| compound | symmetry | system | functional | remark | result |
|---|---|---|---|---|---|
| ordered Hf<sub>0.5</sub>Zr<sub>0.5</sub>O<sub>2</sub> | Pc | Al<sub>Zr</sub>-C<sub>O</sub> complex, polar orthorhombic phase, Hf and Zr in alternate (001) planes, charge 0, spin 1/2, on the O site with 1 Hf and 2 Zr at a mean 2.11 Å, about C1 symmetry, nucleus: O with 1 C at 1.48 Å, 1 Zr at 2.11 Å and 2 Hf at 2.21 to 2.84 Å, 1.48 Å from the atom with the most spin | r2SCAN on HSE06 geometries | in a test radical the isotropic part was over 25% off the all-electron value | isotropic ¹⁷O hyperfine coupling a -16.7 MHz; axial ¹⁷O hyperfine coupling b (A∥ = a + 2b) -9.86 MHz |
| m-hafnium dioxide | - | Pb<sub>Hf</sub> center, charge +1, spin 1/2, about C1 symmetry, nucleus: O with 3 Hf at 2.05 to 2.13 Å, 2.66 Å from the atom with the most spin | HSE06 | - | isotropic ¹⁷O hyperfine coupling a -3.86 MHz; axial ¹⁷O hyperfine coupling b (A∥ = a + 2b) -6.37 MHz; net spin on the atom (in its Voronoi cell) 0.035 electrons; net s spin on the atom (in its PAW sphere) 0.001 electrons; net p spin on the atom (in its PAW sphere) 0.032 electrons |